First-principles data

compound  symmetry  system  method  result
CrWN$_2$  Cm  -  r2SCAN  density of states within about 0.4 eV of the Fermi level 0.362 states/eV per atom; largest spin moment on one atom 2.743 μB
MnAl12  Im-3  +0.75% biaxial strain in the (001) plane  rMS-RPBEl  density of states within about 0.4 eV of the Fermi level 0.285 states/eV per atom; energy relative to the unstrained cell 1.100 meV/atom; mean in-plane stress, positive in tension 1.538 GPa
Lu6TaO12  R-3  -1% biaxial strain in the (0001) plane  optPBE-vdW  density of states within about 0.4 eV of the Fermi level 0.473 states/eV per atom
Ruddlesden–Popper Sr$_3$V$_2$O$_7$  -  -  PBEsol  density of states within about 0.4 eV of the Fermi level 0.302 states/eV per atom; spin polarisation near the Fermi level 2.55 %; largest spin moment on one atom 0.070 μB
NiPtTe$_{10}$  C2/m  -1% isotropic strain within the (001) plane  HISS  density of states within about 0.4 eV of the Fermi level 0.265 states/eV per atom
PbCdSn2Te4  Imma  -  r2SCAN  density of states within about 0.4 eV of the Fermi level 0.180 states/eV per atom
Cr3Mo3Si2  R-3  at 2.5 GPa  OFR2  density of states within about 0.4 eV of the Fermi level 0.605 states/eV per atom
Sn$_7$Ge$_2$Si$_5$  R3m  -  LDA  density of states within about 0.4 eV of the Fermi level 0.098 states/eV per atom